Computed values

α-Al2O3 (space group R-3c), C on Al's site next to La on Al's site, charge +2, spin 1/2, about C1 symmetry, nucleus: Al with 6 O at 1.80 to 1.98 Å, 1.85 Å from the atom with the most spin; DD-PBE0 on HSE06 geometries; e²qQ/h of ²⁷Al -6.79 MHz; atomic spin population (Voronoi partitioning) -0.008 electrons
Si(111) with a full monolayer of OH in on-top sites, surface O atom (bonded to 2 H and Si; donating an H bond to Br, donating an H bond to O; 0.1 Å below the adsorbate-free surface's top heavy atom) beside reacted HBr (split into Br (with no bond to the surface) and H (on O)), coverage 0.87 per nm²; r2SCAN ΔSCF on r2SCAN+rVV10 geometries (remark: its lab check passed, but had no case like this; an idealized termination; other products may be lower); O 1s BE (vs. E_vac of the adsorbate-free surface, one-point calibration to experiment) 538.23 eV
AlH2Cl on the Al-terminated (10-11) surface of Ni2Al3; detailed balance with unit sticking on r2SCAN+rVV10//rev-vdW-DF2 (remark: the same calculation in rev-vdW-DF2 missed its lab check on binding energies); log10 of the thermal desorption rate constant k_des in s⁻¹ at 200 °C -8.8; log10 of the thermal desorption rate constant k_des in s⁻¹ at 300 °C -4.4; log10 of the thermal desorption rate constant k_des in s⁻¹ at 400 °C -1.3
SiH2I2 on an initially clean (110) surface of GaAs, coverage 0.74 per nm², reacted: split into SiH2I (on As) and I (on Ga), 1 I-Si bond opened; HSE06-D3//r2SCAN+rVV10 (remark: the same calculation in r2SCAN+rVV10 missed its lab check; other products may be lower); reactive adsorption energy relative to the gas-phase molecule (negative = exothermic) -2.17 eV
ZnEt2 adsorbed on Ge(111), with one Cl on each top Ge atom, coverage 0.80 per nm², reacted: split into ZnC2H5Cl (with Cl from the surface, unbound) and C2H5 (on Ge), 1 Zn-C bond opened; rev-vdW-DF2//r2SCAN+rVV10 (remark: not checked against measurements; other products may be lower); reactive adsorption energy relative to the gas-phase molecule (negative = exothermic) -1.42 eV
β-Si3N4(0001) with NH2 and NH coverages of 6.0 and 6.0 nm⁻², band of the free N-H stretch of hydrogen-bonded NH2 bonded to Hf and Si (one mode per cell) at the reacting site before the step N-HfCl2(NH2)* + NH3 → N-HfCl(NH2)2* + HCl (earlier: HfCl4 binds at N-H and loses Cl as HCl, then NH3 replaces the grafted group's Cl with NH2, releasing HCl), 1.5 nm² cell; PBEsol (remark: not checked against measurements); infrared band strength per cell for out-of-plane polarisation 14 km/mol
amorphous GaZnO_x (Ga/Zn = 1/1), O atom (bonded to 3 Ga; 2.49 Å from the defect) at an O vacancy holding two H (charge 0; as two H on metals; the missing O was bonded to 2 Ga and 1 Zn; nearest metals Ga at 1.7 Å, Ga at 2.0 Å, Zn at 2.4 Å, Zn at 3.0 Å and Zn at 3.3 Å); LAK on r2SCAN geometries (remark: such values missed their lab check; a learned potential made the glass); electric quadrupole coupling constant C_Q of the O-17 nucleus 5.78 MHz
reaction Mo(PhEt)* + O* → Mo(cyclo[C(CHCH3)CHCHCHCHCH])* + OH* on Mo(321), PhEt: ethylbenzene; harmonic transition-state theory on r2SCAN+rVV10//rev-vdW-DF2 (remark: the same calculation in rev-vdW-DF2 missed its lab check on barriers; an adsorbate's ring lies on the surface, and has nearly left its metal); common logarithm of the rate constant of the forward reaction in s⁻¹ per site, at 200 °C and unit coverages -4.5; common logarithm of the rate constant of the forward reaction in s⁻¹ per site, at 300 °C and unit coverages -1.4; common logarithm of the rate constant of the forward reaction in s⁻¹ per site, at 400 °C and unit coverages 0.8
Zn_Hf near the a-HfO2/a-InGaZn4O7 interface, 2.5 Å into the amorphous HfO2 from interface 1, at a site bonded to 7 O; HSE06 (remark: one site in one model; a metastable level; involves a charge at which the stack's own anions bond to each other; not converged with the cell's size; this method missed its lab check); (+2/+1) charge transition level above the a-InGaZn4O7 VBM 2.29 eV; E_CBM(a-InGaZn4O7) − ε(+2/+1) 0.18 eV; (+2/+1) charge transition level above the a-HfO2 VBM 2.07 eV; E_CBM(a-HfO2) − ε(+2/+1) 3.48 eV
reaction Sc(N(CH3)2)3* + H* → Sc(N(CH3)2)2* + HN(CH3)2* on Sc/Si-terminated ScSi(010) (axes c < a < b); rev-vdW-DF2 (remark: this method puts whole depositions too far uphill); energy of reaction with all species adsorbed separately 1.15 eV
F at the coincidence interface of Cu(111) with Ta-terminated rock-salt TaN(111), one solute atom per 0.72 nm², matched at 13:9 surface cells, rotated by 13.9°, TaN strained by -2.3% and -2.3%; r²SCAN (remark: not checked against measurements; an idealized interface, with no sites tried inside the TaN; the partner has distorted; the conductor would break within itself first); ΔE_seg (free surface) for a solute moving from a bulk Cu substitutional site onto the Cu fracture surface, negative if bound -2.43 eV
Si substituting for Hf at the 180° domain wall on (010) in ferroelectric orthorhombic (Pca2_1) Hf0.5Zr0.5O2, with the tetragonal pattern kept and the polar layers in register, cations ordered in planes that alternate along c, at -1% biaxial strain across the polar axis, charge 0, defect at (0, 0, 0) of the non-polar parent's cell, one defect per 53 Å² of wall; HSE06 on r2SCAN+rVV10 geometries (remark: not checked against measurements; the wall slides freely from some places; the wall is held partway through a step, so it depends on the defects' spacing); E_b to the domain wall (positive if attractive) 0.899 eV
amorphous InZnO_x (In/Zn = 1/3), O atom (bonded to 1 In and 3 Zn; 3.78 Å from the defect) at an O vacancy holding two H (charge +2; as one H on metal and a hydroxyl; the missing O was bonded to 3 In and 1 Zn; nearest metals Zn at 1.7 Å, In at 2.0 Å, In at 2.6 Å, In at 3.0 Å and In at 3.6 Å); HSE06 on r2SCAN geometries (remark: such values missed their lab check; a learned potential made the glass); electric quadrupole coupling constant C_Q of the O-17 nucleus 1.79 MHz
amorphous oxide with a metal composition of In:Ga:Zn = 3:1:1, Ga atom (neighbours O at 1.81, 1.83, 1.86 and 1.88 Å; nearest metal Zn at 3.01 Å), defect-free, quenched sample 8; r2SCAN ΔSCF (remark: not checked against measurements; a learned potential made the glass); core-electron binding energy shift ΔCEBE of Ga 2p from the Ga mean in the defect-free film -0.36 eV
monoclinic hafnium dioxide, complex of scandium substituting for hafnium and lutetium substituting for hafnium, in its lowest form at each charge; r²SCAN (remark: not checked against measurements); algebraically smallest eigenvalue of P_ij, the elastic dipole tensor, in the 0 charge state (positive if the crystal expands) 5.2 eV; second-largest principal component of the elastic dipole tensor for charge state 0 (positive if the defect expands the lattice) 9.6 eV; highest principal component of the elastic dipole tensor, P_max (charge state 0, positive for expansion of the host) 15.3 eV
wurtzite gallium mononitride, complex of lithium substituting for gallium and aluminum substituting for gallium, net spin 3 μB at charge +1 and 2 μB at charge 0; DD-r2SCAN (remark: the same atoms are lower as another defect; the spin is unsure); configuration coordinate displacement ΔQ for the +1/0 transition 1.85 amu^½ Å; largest single-atom relaxation between charge states +1 and 0 0.16 Å
rutile germanium oxide (space group No. 136), tungsten substituting for germanium, charge +1, 1 unpaired electron; r²SCAN; tungsten–oxygen distance for the 2 closest oxygen neighbors 1.93 Å; k_stretch(W–O) for the 2 nearest O atoms 10.1 eV/Å²; W–O distance (3rd to 6th nearest O atoms) 1.95 Å; k_stretch(W–O) for the 3rd–6th nearest O 12.4 eV/Å²
a free-standing (011) film of 6 cation layers cut from polar orthorhombic (Pca21) Hf0.5Zr0.5O2, polar axis c, Hf and Zr in alternate planes, with 3 H2O taken up on each face and 1 × (H⁺ taken off on the positive face and H⁺ added on the negative face) per 37 Å² cell; HSE06 on r2SCAN+rVV10 geometries (remark: not checked against measurements; the bare film is only metastable); cumulative H2O adsorption energy per cell on the initially bare film (negative if energetically favoured) -8.461 eV
clean InAs(001) with the β2(2×4) reconstruction, reaction HCl(g) → Cl* + H* (dissociative adsorption) at the two atoms of one dimer (bare As and bare As), the dimer is a top one, 2.96 nm² cell; transition-state theory on rev-vdW-DF2//r2SCAN+rVV10 (remark: r2SCAN+rVV10 missed its lab check on barriers); log10 of the number of barrier crossings per second per free site from the gas at 1 Torr, 400 °C -1.2; log10 of the number of barrier crossings per second per free site from the gas at 1 Torr, 550 °C -0.3; log10 of the number of barrier crossings per second per free site from the gas at 1 Torr, 700 °C 0.3; log10 of the rate constant in s⁻¹ from the adsorbed state at 400 °C 6.1; log10 of the rate constant in s⁻¹ from the adsorbed state at 550 °C 7.2
splitting of surface-bound CH3CH2I into surface-bound CH2CH2I and one hydrogen adatom on ruthenium (0001) precovered with methylcyclopentadienyl at an areal density of 1.9 nm⁻², 1.59 nm² cell; RPBE//rev-vdW-DF2 (remark: any barrier to entering the layer is left out; the saddle is mainly another motion than the bond's breaking; further bonds break past the saddle; the top lies below the separated reactants or products); E_a,app (from the gas-phase reactant) 0.02 eV
gaseous CuH(acac), name: (acetylacetonato)hydridocopper; G0W0@ωB97X-D3(BJ)//ωB97X-D3(BJ) (remark: not checked against measurements); IE of occupied level 13, numbered from the top with degenerate levels merged 12.8 eV; IE of occupied level 14, numbered from the top with degenerate levels merged 13.0 eV; IE of occupied level 15, numbered from the top with degenerate levels merged 13.0 eV; IE of occupied level 16, numbered from the top with degenerate levels merged 13.2 eV; IE of occupied level 17, numbered from the top with degenerate levels merged 13.5 eV; IE of occupied level 18, numbered from the top with degenerate levels merged 13.6 eV
gaseous Ru(NH2)3, name: triamidoruthenium; G0W0@ωB97X-D3(BJ)//ωB97X-D3(BJ) (remark: not checked against measurements); IE of occupied level 7, numbered from the top with degenerate levels merged 13.5 eV; IE of occupied level 8, numbered from the top with degenerate levels merged 16.0 eV; IE of occupied level 9, numbered from the top with degenerate levels merged 25.5 eV
Ta(CH3)3Cl2* → Ta(CH3)2Cl2* + CH3* on Ta-precovered, Si-terminated TaSi2(10-12) (17.7 Ta/nm²), 1.53 nm² cell; rev-vdW-DF2 (remark: the layer has a lower arrangement that the search missed; the surface itself rearranges; the saddle is mainly another motion than the bond's breaking); TS Ta···C distance (bond cleavage) 3.50 Å; abs(ν_imag) at the TS, rigid slab 288 1/cm; q_Bader(ads) at the TS -1.81 e; ZPE difference between transition state and initial state -0.03 eV
gas-phase dissociative electron attachment e⁻ + TeMe(NiPr2) → Te(NiPr2) + CH3⁻; PBE0-D3(BJ)//ωB97X-D3(BJ) (remark: not checked against measurements); thermochemical threshold at 0 K 2.07 eV
aqueous conversion of [Ce(C3H2O4)2(H2O)4] (square antiprismatic, singlet, ligand bound by 4 carboxyl O) to [Ce(C3H2O4)2(H2O)5] (tricapped trigonal prismatic, singlet, ligand bound by 4 carboxyl O), balanced by liquid water; ligand, in any protonation state: malonate; r2SCAN-D4/SMD//B3LYP-D4 with no outer waters (remark: not checked against measurements); Gibbs energy change under standard-state conditions at 25 °C 13.2 kJ/mol
AlH3(N(CH3)3) adsorbed on Al/Co-terminated CoAl(110) precovered with 14.3 Al per nm², 0.91 nm² cell; RPBE//rev-vdW-DF2 (remark: the same calculation in rev-vdW-DF2 missed its lab check on clean surfaces; it may split as it lands); weakening of adsorption relative to the clean surface (positive if weaker) 1.49 eV
SrO-terminated tetragonal SrTiO3(001), hydroxylated with 3.3 μ2-OH (Sr–OH–Sr) and 3.3 lattice OH nm⁻², etch step *Ti + *OH + HF(g) + HF(g) → *Ti-F + HF(g) + H2O(g) (HF turning OH into H2O, with a second HF as the proton's relay, with its F going to Ti), 1.21 nm² cell; r2SCAN+rVV10 (remark: the surface is metastable, as it has a lower form); zero-point energy correction to the reaction energy, from separated reactants to separated products 0.00 eV
amorphous GaZnO_x (Ga/Zn = 2/1), O atom (bonded to 2 Ga and 1 Zn at 1.85 to 1.98 Å) (the higher in coupling of 2 such), defect-free, quenched sample 3; LAK on r2SCAN geometries (remark: such values missed their lab check; a learned potential made the glass); electric quadrupole coupling constant C_Q of the O-17 nucleus 5.32 MHz
anatase TiO2(101) after fluorination to 10.3 F nm⁻², reaction Ti(NMe2)2* + F* + HNMe2(g) → Ti(NMe2)3* + HF(g) at a top Ti atom (originally bonded to 4 O and 2 F), 1.16 nm² cell; rev-vdW-DF2//r2SCAN+rVV10 (remark: not checked against measurements; a state may be metastable); reaction energy ΔE for taking up the ligand 1.64 eV
one additional Ni atom in normal-density a-SiO2 (bond-switching model), charge 0, mean over cells' lowest sites; r²SCAN (remark: this method missed its lab check; the glass is a bond-switching model); distance from Ni to its nearest neighbor 1.77 Å
wurtzite AlN (space group P63mc), O on N's site next to Ti on Al's site, charge 0, spin 1, about Cs symmetry, nucleus: N with 3 Al at 1.85 to 1.86 Å and 1 Ti at 2.14 Å, 2.14 Å from the atom with the most spin; r2SCAN on HSE06 geometries; ¹⁴N nuclear quadrupole coupling constant -0.25 MHz; atomic spin population (Voronoi partitioning) 0.036 electrons
a 4-atom Mg cluster on bare ZrN(100), unreacted with the surface; r2SCAN+rVV10 (remark: this method missed its lab check; the program warned about an electronic state); ΔE(upright or heaped − flat-lying) 1.76 eV